Computed values

According to binary-encounter-Bethe (BEB) theory on Hartree-Fock orbitals with an ωB97M-V threshold, gaseous MoSCl4 (name: tetrachlorosulfidomolybdenum) (remark: not checked against measurements; Hartree-Fock's electronic state may differ from DFT's) has a total electron ionization (EI) cross-section maximum of 19.4 Å² and a peak position of the electron-impact ionization cross section of 71 eV. At the r2SCAN+rVV10 level, a C atom (in C3H7Cl2Si; bonded to 2 H and 2 C) of reacted Si(nPr)Cl3 (split into C3H7Cl2Si (on Ru) and Cl (on Ru)) on bare Ru(0001) (coverage 0.99 per nm²) (remark: other products may be lower) shows a r(C-H) of 1.10 Å, a minimum C–C bond length of 1.52 Å, a longest C–C bond length of 1.53 Å and a height z (z = 0 at the top heavy atom of the adsorbate-free surface) of 3.7 Å. According to HSE06 on r2SCAN geometries, an O atom (bonded to 2 Ga and 2 Zn at 1.81 to 2.33 Å) in amorphous In-Ga-Zn oxide (In:Ga:Zn = 1:2:1) (defect-free, quenched sample 1) (remark: such values missed their lab check; a learned potential made the glass) has a ¹⁷O quadrupole coupling constant (C_Q) of 2.92 MHz. At the harmonic transition-state theory on rev-vdW-DF2 level, the elementary step Al(CH3)3Cl* → Al(CH3)2Cl* + CH3* on CoAl(110) with mixed Al/Co termination (remark: this method missed its lab check on barriers; no saddle, as the path falls straight to the products; further bonds break past the saddle) shows a log10 kf(200 °C) in s⁻¹ of 7.8, a log10 kf(300 °C) in s⁻¹ of 8.2, a log10 kf(400 °C) in s⁻¹ of 8.5 and a log10 of the reverse reaction rate per site in s⁻¹ at unit coverages and 300 °C of -0.7. According to r2SCAN+rVV10, the reaction Cu* + I* + CO(g) → Cu vacancy + CuI(CO)(g) at a top Cu atom (originally bonded to 3 I) on (110) CuI (periodic surface cell, 1.52 nm² in area) (remark: not checked against measurements; includes a rearrangement of the surface; the vacancy's form may be peculiar to r2SCAN+rVV10) has an energy of the overall reaction per atom removed of 1.62 eV. According to r2SCAN+rVV10, a free-standing (112) film of 8 cation layers cut from tetragonal (P42/nmc) HfO2 (indexed on a 3.6 × 3.6 × 5.2 Å cell, at +1.5% biaxial strain, bare) (remark: not checked against measurements; it may have no barrier to the lower form; only metastable; the k-mesh can miss a band edge) has an E_vac − E_VBM at the surface with the higher E_vac of 6.37 eV, an IE (lower-E_vac face) of 5.57 eV, an electron affinity (E_vac − EC), higher-E_vac face of 2.44 eV, an EEA on the low-vacuum-level side of the slab of 1.64 eV and a calculated energy band gap (counting any surface states) of 3.93 eV. According to CCSD(T)//ωB97X-D3(BJ), the gas-phase formation of GeH3CH2CH3 and ZnH(C2H5) from GeH4 and Zn(C2H5)2 via ligand exchange (remark: not checked against measurements; its basis overbinds saddles with such heavy atoms, so the barrier is probably too low) has a ΔH‡(298 K) relative to separated reactants on the singlet surface of 147.3 kJ/mol. At the HSE06+D3(BJ)//r2SCAN+rVV10 level, an adsorbed cobalt cluster of 6 atoms on single-layer MoSe2 (unreacted with the surface) (remark: the same calculation in r2SCAN+rVV10 missed its lab check; the program warned about an electronic state; the flat form isn't level) shows an energy of the heaped or upright form less the flat-lying form of -0.10 eV.